Computed values

Compound, Symmetry, System, Theory, Remark, Result
"antipolar HfO₂, orthorhombic, SG 61 (Pbca)", -, "in-plane lattice fixed to the polar phase's (111) plane at 0% biaxial strain, most stable orientation of this phase", PBEsol, not checked against measurements, shortest axis of the pseudocubic unit cell 5.001 Å; intermediate axis length of the pseudocubic unit cell 5.045 Å; long-axis lattice parameter of the pseudocubic cell 5.222 Å
Σ43 (335)[1-10] symmetric tilt grain boundary in CsCl-type RhAl, -, -, r²SCAN, -, nearest-neighbor Al-Al distance (shortest) 2.41 Å; shortest Al-Rh contact 2.42 Å; nearest-neighbor Rh-Rh distance (shortest) 2.69 Å
bare TiN(100) slab, -, "reaction RuCp2 → C10H9Ru* + H* (by C-H scission, on the surface's metal atoms; RuCp2 = bis(cyclopentadienyl)ruthenium) at a full inhibitor layer of aniline (bound by aniline → C6H6N* + ½ H2; 4.5 per nm²), less one molecule per cell,, lateral cell area 1.78 nm², under 10 Pa of gas", transition-state theory on rev-vdW-DF2//r2SCAN+rVV10, not checked against measurements; an unconfirmed saddle; other bonds change too; with estimated vibrations, common logarithm of the rate coefficient for the reverse process (per second) at 250 °C 11.0
amorphous phase of InGaZnO₄ (3 K/ps quench), -, "O atom (bonded to 2 Ga and 1 Zn at 1.86 to 2.00 Å), non-defective cell, melt-quench realization 8", r²SCAN, such values missed their lab check; a learned potential made the glass, electric quadrupole coupling constant C_Q of the O-17 nucleus 5.28 MHz; electric field gradient asymmetry parameter 0.57
Ru_6 cluster on α-cristobalite SiO₂(101) (4.9 NH₂/nm²), -, "best structure from the search, no reaction with the substrate", PBEsol, "the same calculation in r2SCAN+rVV10 missed its lab check; may include a change of the surface itself; rests on an intact structure that is metastable against reacting with the surface; the surface is metastable, as it has a lower form", "E_3 + E_3 − EN (adsorbed clusters, N the total number of atoms) 6.89 eV"
Ni2Si, Pnma, C on Si's site, PBEsol + defect scattering theory, not checked against measurements, "Δρ0,avg/c in the dilute limit 14.6 μΩ cm per at.%"
gaseous Pd(PF3), -, name: (trifluorophosphine)palladium, ωB97M-V//ωB97X-D3(BJ), -, root-mean-square radius of the orbital emptied on vertical ionisation 1.4 Å
Al₂O₃ on gallium-terminated (001) GaAs, -, O atom (bonded to 3 Al at 1.81 to 1.90 Å; 5.2 Å into the amorphous Al2O3 from the interface) in a stack, r2SCAN ΔSCF on HSE06 geometries, atoms' shifts narrowly missed their lab check; one small model of the interface, O 1s core-level shift with respect to the mean binding energy in the a-Al₂O₃ interior -0.51 eV
gas-phase ion-pair formation e⁻ + GeHMeCl2 → GeHCl2⁻ + CH3⁺ + e⁻, -, -, ωB97M-V//ωB97X-D3(BJ), not checked against measurements, thermochemical threshold Eth(0 K) 10.06 eV
F-passivated 2×1 Si(100) surface with each dimer atom capped by a single F, -, "one impact of a neutral 35 eV Ar atom, incident along the normal, on a line that passes 1.31 Å from Si 2.5 Å below the top and 0.63 Å from Si 3.9 Å below the top, slab at 0 K", r²SCAN, "not checked against measurements; one trajectory, not a mean", "lasting energy change (of the relaxed slab holding the Ar and whatever left it, at rest, over the untouched slab and the free projectile) 5.97 eV"
3C-SiC, No. 216, "v_C-N_C, ground-state configuration in each charge state", DD-r2SCAN, not checked against measurements, minimum principal component of the elastic dipole tensor for q = 0 (positive = expansive) -26.6 eV; middle principal value of the elastic dipole tensor Pij at q = 0 (positive = expands the crystal) -1.1 eV; largest principal value of the elastic dipole tensor in charge state 0 (positive for lattice expansion) 16.2 eV
"Y-doped, O-deficient tetragonal ZrO₂ (P42/nmc) with Y on 6.25% of cation sites and compensating vacancies on 1.56% of O sites", -, "-3% biaxial strain relative to the polar phase's (111) plane, lowest-energy orientation for this phase, one Zr₃₀Y₂O₆₃ SQS cell", r²SCAN, "not checked against measurements; the tetragonal cell is distorted, and is tetragonal only on average", shortest axis of the pseudocubic unit cell 5.132 Å; intermediate axis length of the pseudocubic unit cell 5.151 Å; long-axis lattice parameter of the pseudocubic cell 5.295 Å